Simulation summary

Calculations on an oxygen–silicon defect pair (O(N)–Si(B)) in hexagonal BN (at the measured lattice, charge -1, spin 1/2, about C1 symmetry, nucleus: B with 3 N at 1.43 to 1.46 Å, 2.98 Å from the atom with the most spin) with DFT-HSE06 (remark: this charge is never the stable one; in a test radical the isotropic part was over 25% off the all-electron value) yield an isotropic ¹¹B hyperfine coupling constant of 0.91 MHz and a dipolar hyperfine coupling T of ¹¹B (A∥ = a_iso + 2T) of 2.09 MHz.
With r2SCAN ΔSCF on HSE06 geometries, we obtain for an N atom (bonded to 3 Si at 1.71 to 2.06 Å; 3.2 Å from the defect's centre; 3.2 Å into the amorphous Si3N4 from the interface) at an O vacancy (charge -1; spin moment 1 μB; 0.3 Å into the amorphous Si3N4 from the interface) in a stack of SiO2 on Si3N4 (remark: atoms' shifts narrowly missed their lab check; one small model of the interface; the mean of any spin-split line; the carrier is trapped on other atoms nearby) a ΔE_B(N 1s) relative to the same atom in the defect-free system of -1.51 eV.
With HSE06 on r2SCAN geometries, we obtain for a Ga atom (bonded to 5 O; 3.72 Å from the defect) at an O vacancy holding two H (charge +2; as one H on metal and a hydroxyl; the missing O was bonded to 3 Ga; nearest metals Ga at 1.9 Å, Ga at 2.2 Å, Ga at 2.3 Å, In at 3.5 Å and Ga at 3.7 Å) in amorphous In-Ga mixed oxide with a molar In-to-Ga ratio of 1:5 (remark: such values missed their lab check; a learned potential made the glass) a ⁷¹Ga quadrupole coupling constant (C_Q) of 13.7 MHz.
Calculations on phosphorus on the zinc site (P(Zn)) in ZnSe (charge +1, no free-carrier scattering, 1e20 defects/cm³) with r2SCAN + T-matrix and Boltzmann transport (remark: this method missed its lab check on dopants that give free carriers) yield a κ_L (300 K, defect mass perturbation only) of 17.2 W/mK.
With DFT-r2SCAN, we obtain for rhodium diffusing interstitially in cubic CoSi₂ (space group Fm-3m) a QTAIM (Bader) net atomic charge of Rh at the saddle point of -0.89 e, a magnetic moment of Rh at the transition state of 0.02 μB, a transition-state relaxation volume of 16.7 Å^3, a shortest Rh-Si interatomic distance at the saddle point of 2.33 Å and a shortest Rh-Co interatomic distance at the saddle point of 2.63 Å.
Calculations on a neutral Sb atom on Si's site in clean Si(001)-2×1 with the top atomic layer made of P (2.36 nm² cell) with r2SCAN+rVV10 (remark: a carrier lies partly on the slab's underside) yield a change in the cell's outward dipole (with Sb in the second atomic layer, from the slab with Sb in the ninth atomic layer) of 0.12 e Å, a change in the cell's outward dipole (with Sb in the third atomic layer (between the dimer rows), from the slab with Sb in the ninth atomic layer) of 0.13 e Å and a change in the cell's outward dipole (with Sb in the fourth atomic layer (under a dimer row), from the slab with Sb in the ninth atomic layer) of 0.08 e Å.
Calculations on a shorted FeCAP made of (001)-oriented Pca21 Hf₀.₅Zr₀.₅O₂ and (100)-oriented, oxygen-terminated RuO₂ electrodes (8 cation planes thick, ordered alloy, rutile RuO2 strained to fit the film, abrupt single-domain model, polarization counted from cubic fluorite, with 1/2 N added for each outermost cation at its top interface, at the bottom electrode) with r2SCAN+rVV10 (remark: this method missed its lab check; sensitive to spin; includes any change in the interface's bonding) yield an electron barrier change ΔΦ_n upon polarization switching (away from the electrode minus toward it) of 1.65 eV and an effective screening length λ_eff of 0.168 Å.
Calculations on Pd migration by the vacancy mechanism in WC (space group P-6m2) (on W's site, paired with a vacancy of W, rich limits set by the pure elements or spontaneous vacancies, ignoring other compounds) with RPBE on r2SCAN geometries (remark: the same calculation in r2SCAN missed its lab check; diffusion in real samples may be far faster) yield an E_a for diffusion, equilibrium c_v, W-rich of 8.99 eV and an E_a for diffusion, equilibrium c_v, C-rich of 8.58 eV.
With LAK on r2SCAN geometries, we obtain for an In atom (bonded to 5 O; 3.81 Å from the defect) at an O vacancy with one H 2.3 Å away (charge -1; as H on metal; the missing O was bonded to 1 In and 2 Zn; the metals nearest to the vacant site are Zn at 1.5 Å, Zn at 1.6 Å, In at 1.8 Å, In at 3.0 Å and In at 3.7 Å) in amorphous In-Zn mixed oxide with a molar In-to-Zn ratio of 5:1 (remark: such values missed their lab check, which had only other elements; a learned potential made the glass; it may ionize in a larger cell; metals trap two of the electrons, and in HSE06 such forms are almost never as stable as charge +1) a ¹¹⁵In quadrupole coupling C_Q (eQV_zz/h) of 138 MHz.
Calculations on an isolated Na atom adsorbed on the basal plane of single-layer 1T-SnS₂ with transition-state theory on PBEsol with r2SCAN+rVV10's prefactor (remark: the same calculation in r2SCAN+rVV10 missed its lab check on barriers) yield a surface-diffusion hop rate per path, lowest-barrier direction, 25 °C of 3.8e+10 s⁻¹ and a surface-diffusion hop rate per path, lowest-barrier direction, 100 °C of 8.9e+10 s⁻¹.
With rev-vdW-DF2, we obtain for the reaction Ta(NH2)I5* → Ta(NH2)I4* + I* on N-terminated ε-TaN(10-11) (remark: this method puts whole depositions too far uphill) a reaction energy E_rxn, non-interacting separate adsorbates of -3.73 eV.
Calculations on a shorted capacitor of tetragonal (P42/nmc) ZrO2 (100) between O-ended IrO2(100) electrodes (8 cation planes thick, clamped to the polar phase's lattice, pseudocubic indices, fourfold axis in the plane along the polar phase's long axis, rutile IrO2 strained to fit the film, single domain) with r2SCAN+rVV10 (remark: not checked against measurements) yield a minimum in-plane principal strain applied to the electrode to match the film (positive for tension) of -4.2 % and a maximum principal strain of the electrode matched to the film (tensile positive) of -2.5 %.
Calculations on an extra O atom in amorphous Ni55W45 (in one cell, at the highest saddle of the easiest endless path, with nearby atoms W 1.99, W 2.00, W 2.03, Ni 2.28, W 2.39 Å away, without zero-point energy) with RPBE on rescaled r2SCAN geometries (remark: not checked against measurements; for H in metallic glasses such barriers are mostly above the measured ones; a learned potential made the glass) yield an activation energy of permeability (per atom, from triplet-state O₂ gas) of 0.01 eV and an activation energy for diffusion of 1.76 eV.
With HSE06-D3(BJ)//r2SCAN+rVV10, we obtain for the etch step (*NH)2(*O)SiF + HF(g) + HF(g) → (*NH)2SiF2 + *OH + HF(g) (HF breaking the Si-O back bond, with a second HF as the proton's relay; NH in place of two of the site's O neighbours) on α-cristobalite SiO2(101) with 4.9 single silanols per nm² (1.63 nm² cell) a calculated gap between the highest occupied and lowest unoccupied levels of the thin slab before reaction, including surface states of 6.76 eV, a slab valence band maximum (VBM) including surface states, relative to vacuum, before reaction of -8.11 eV, an energy of the lowest unoccupied state of the initial slab, referenced to vacuum of -1.35 eV, a calculated E_g (thin slab with surface states, after the step, any gaseous product desorbed) of 6.61 eV, an E_HOMO − E_vac of the slab (after the step, any gaseous product desorbed) of -7.92 eV and a vacuum-referenced energy of the slab's lowest unoccupied state after reaction and desorption of any volatile product of -1.31 eV.
With PBEsol ΔSCF on r2SCAN+rVV10 geometries, we obtain for a surface N atom (bonded to 3 Ga, and to C of the adsorbate; level with the adsorbate-free surface's top heavy atom; one of 2 alike) beside intact adsorbed hexafluorobutadiene on clean GaN(10-10) (coverage 1.01 per nm²) (remark: its lab check passed, but had no case like this) a binding energy E_b of the nitrogen 1s level with respect to the vacuum level of the surface without adsorbates (calibrated to one measured line) of 402.82 eV and a N 1s BE shift from the substrate signal of 0.74 eV.
Calculations on a beryllium–vacancy defect pair (Be(Al)–V(As)) in AlAs (charge +2, atom: As with 1 Be at 2.21 Å and 3 Al at 2.45 to 2.48 Å, 2.2 Å from the defect) with HSE06 ΔSCF on r2SCAN geometries (remark: such values missed their lab check; one k-point can split like atoms by about 0.3 eV) yield an As 3d core-level shift (CLS) referenced to the ideal bulk crystal of 0.40 eV.